crystal, symmetry, system, functional, electron effective mass m* [m0]
titanium ruthenium bismuth antimonide Ti2Ru3BiSb, R3m, 1/1 superlattice, r2SCAN meta-GGA, 0.68